vacant O site near the boundary between non-crystalline SiO₂ and non-crystalline InGaZnO₄ (model 2), 6.6 Å into the amorphous InGaZnO4 from interface 1, total charge 0, reaction: the O vacancy + H2 → 2 H on its cations; DFT-r2SCAN (remark: one path at one site in one model; not checked against measurements); barrier for the forward reaction: 1.13 eV; reverse energy barrier: 1.83 eV; energy of the final state relative to the initial state: -0.70 eV
an N dangling bond (backed by two Ga and one Al) near the interface of SiO2 on the polar faces of Al0.25Ga0.75N, 0.8 Å into the Al0.25Ga0.75N from interface 2, the N face, (000-1), of Al0.25Ga0.75N against SiO2, total charge 0, reaction: N• + H2 → N-H + H; HISS (remark: one path at one site in one model; the start is hardly a minimum; the reactants have a lower arrangement; not checked against measurements); barrier for the forward reaction: 0.04 eV; energy of the final state relative to the initial state: -0.73 eV
near-interface Si dangling-bond defect backed by one N and two C at nitrided SiO2 on 4H-SiC(11-20), 0.6 Å into the 4H-SiC from interface 1, total charge 0, reaction: Si-F + H2O → Si-OH + HF; RPBE (remark: one path at one site in one model; an end point may not be fully relaxed; the reactants have a lower arrangement; not checked against measurements); barrier for the forward reaction: 1.11 eV; energy of the final state relative to the initial state: 0.75 eV
oxygen vacancy (V_O) in the vicinity of the GeO₂/Ge(001) interface, 5.1 Å into the amorphous GeO2 from interface 2, total charge 0, reaction: Ge-Ge + H2 → Ge-H + H-Ge; DFT-r2SCAN (remark: one path at one site in one model; may include a change elsewhere in the stack; not checked against measurements); barrier for the forward reaction: 1.54 eV; reverse energy barrier: 2.44 eV; energy of the final state relative to the initial state: -0.90 eV
Ge dangling bond with mixed back-bonding (two Si, one Ge) near SiO₂-covered relaxed Si₀.₅Ge₀.₅(001), 1.4 Å into the Si0.5Ge0.5 from interface 1, total charge 0, reaction: Ge• + H2 → Ge-H + H; RPBE (remark: one path at one site in one model; the released atom ends up bonded, not free; the same calculation in HSE06 missed its lab check); barrier for the forward reaction: 1.45 eV; reverse energy barrier: 0.98 eV; energy of the final state relative to the initial state: 0.47 eV
silicon dangling bond with two N neighbors and one O neighbor, near the interface between Si(001) and Si₄O₅N₂, 4.1 Å into the amorphous Si4O5N2 from interface 1, total charge 0, reaction: Si-H + H′2 → Si-H′ + HH′; DFT-HSE06 (remark: one path at one site in one model; not checked against measurements); barrier for the forward reaction: 1.91 eV; reverse energy barrier: 3.01 eV; energy of the final state relative to the initial state: -1.10 eV
an O vacancy near the interface of amorphous HfO2 on amorphous SiO2, 5.5 Å into the amorphous HfO2 from interface 1, total charge +1, reaction: H in the O vacancy → the vacancy + H on a nearby anion; DFT-HSE06 (remark: one path at one site in one model; not checked against measurements); barrier for the forward reaction: 2.84 eV
O vacancy near the interface of La-doped HfO2/SiO2 on Si(001), 0.2 Å into the amorphous HfO2 from interface 2, the first interface of SiO2 with HfO2, total charge 0, reaction: the O vacancy + H2 → 2 H on its cations; r2SCAN+rVV10 (remark: one path at one site in one model; the bonds that change differ from those named; not checked against measurements); barrier for the forward reaction: 0.27 eV; reverse energy barrier: 0.65 eV; energy of the final state relative to the initial state: -0.38 eV